Calculated properties

r²SCAN+rVV10 predicts that Ag1 Al3 As2 Te2 [P-4m2] has an average electron effective mass of 0.42 m₀.